Simulation summary

ScIrNiGe2 (I-4m2), on the lattice of ScCoNiGe2 by PBEsol → mean density of states in a window of roughly ±0.2 eV centred on E_F 0.629 states/eV per atom